Calculated properties

r2SCAN+U run on Cr2O(PO4) (C2/c), at 300 K finished: ω at 50% κph accumulation = 89 cm⁻¹, ω at 90% κph accumulation = 265 cm⁻¹
HSE06 run on stibnite Sb2S3 (Pnma), S 2p3/2 core level finished: binding energy EB (E_VBM = 0) = 160.33 eV
r2SCAN run on monoclinic barium indium oxide (Ba8In8O19) (Cm) finished: piezoelectric stress coefficient e33 maximized over crystal orientation = 0.44 C m⁻², maximum longitudinal piezoelectric strain coefficient = 5.0 pC/N, largest shear component of the piezoelectric strain tensor = 9.6 pC/N, abs(dh) = 2.4 pC/N, largest longitudinal piezoelectric voltage constant = 36.5 mV m/N, maximum thickness-mode electromechanical coupling coefficient k_t² = 1.0 %
r2SCAN run on tetragonal Zn2OSe (I-42d) finished: theoretical direct band gap = 1.15 eV
r2SCAN + SOC run on triclinic C7H5NO5Sr (P-1), electron carriers (remark: The electrons are so heavy that they may hop rather than move in bands, which the calculation assumes) finished: peak τ-scaled power factor σS²/τ at room temperature = 4.2 ×10¹⁰ W/(m K² s), peak τ-scaled power factor σS²/τ at 600 K = 4.5 ×10¹⁰ W/(m K² s), peak τ-scaled power factor σS²/τ at 900 K = 4.8 ×10¹⁰ W/(m K² s)
HSE06 + SOC run on Ca2Ir2Si (C2/c) finished: intrinsic thermopower at room temperature = -5 uV/K, intrinsic thermopower at 600 K = -8 uV/K, intrinsic thermopower at 900 K = -10 uV/K
r2SCAN + SOC run on cubic neodymium platinum oxide (Nd2Pt2O7) (Fd-3m), positive charge carriers (holes) (remark: The undoped crystal's own electrons and holes change the coefficient by 10 μV/K or more up to 10¹⁸ per cm³ at 900 K, and the second set's often at heavier doping and lower temperature too. Those values hang on the gap, and on giving electrons and holes the same relaxation time. r2SCAN usually makes a gap too narrow. In the DFT code and without spin-orbit coupling, HSE06 gives these bands a gap of 2.67 eV; The holes are so heavy that they may hop rather than move in bands, which the calculation assumes) finished: peak τ-scaled power factor σS²/τ at room temperature = 13 ×10¹⁰ W/(m K² s), peak τ-scaled power factor σS²/τ at 600 K = 18 ×10¹⁰ W/(m K² s), peak τ-scaled power factor σS²/τ at 900 K = 20 ×10¹⁰ W/(m K² s)
r2SCAN run on monoclinic lithium silver ruthenium oxide (LiAg3Ru2O6) (C2/m), T/K = 300 finished: phonon frequency below which 50% of the heat is carried for a grain size of 100 nm = 74 cm⁻¹, phonon frequency below which 90% of the heat is carried for a grain size of 100 nm = 194 cm⁻¹
r2SCAN+U run on rhombohedral BiFeO3 (R3c) finished: percentage change in lattice constant a for a volume change of 1% = 0.23, relative change in cell parameter c (%) for a relative volume change of 1% = 0.53
r2SCAN run on α-Si3N4 (P31c) finished: dν/dP of the highest-wavenumber mode = 4.6 cm-1/GPa, Grüneisen parameter γi of the highest-wavenumber mode = 1.07, smallest Gruneisen parameter of phonon modes at 50 cm-1 and above = -0.67, bulk modulus = 240 GPa; vs measured: bulk modulus 248 GPa (α, polycrystal)
r2SCAN+U run on tetragonal zinc manganese oxide (ZnMnO2) (I-42d), T/K = 300 finished: phonon thermal conductivity = 26 W/m·K, isotopically pure κph = 27 W/m·K, lattice thermal conductivity at a grain size of 100 nm = 14 W/m·K, lattice component of thermal diffusivity = 9.7 mm²/s, isochoric heat capacity Cv = 2.69 MJ/(m³ K), anharmonic phonon linewidth as a percentage of phonon frequency (weighted by heat capacity) = 0.83
r2SCAN+rVV10 run on rhombohedral CuGaTeSe (R3m), T/K = 300 finished: phonon frequency below which 50% of the heat is carried for a grain size of 100 nm = 53 cm⁻¹, phonon frequency below which 90% of the heat is carried for a grain size of 100 nm = 94 cm⁻¹